DFT (LDA) predicts that InGaTe2 (space group #108) (remark: doubtful: it includes the strain energy of another functional's geometry) has a relative energy vs. the I222 polymorph of -47.64 meV/atom.
DFT-r2SCAN predicts that RaMoF6 (space group #166) (remark: doubtful: the run may have ended in a false, metastable or unconverged electronic or spin state) has a calculated bandgap energy of 0.0 eV.
vdW-DF-C09 gives C40 CrSi2 (space group P6222) a calculated E_g (direct) of 0.549 eV. Measurements on it find a smallest direct gap of 0.67 eV (optical absorption).
DFT-PBEsol predicts that Sr2Pd3AuBi4 (space group #115) has a formation enthalpy of -0.6 eV atom⁻¹.